DFT results

Formula  Symmetry  Method  Remark  Result
InO3Sc  #8  DFT (LDA)  doubtful: it includes the strain energy of another functional's geometry  formation energy -2.8 eV per atom
TiW3Al2C2  P3m1  DFT-PBEsol  -  V/N 13 A^3/atom